Simulation summary

Task: estimate the GLLB-SC result for MgCd2HgSe4 (I-42m).
Answer: mean electron mass 0.12 electron masses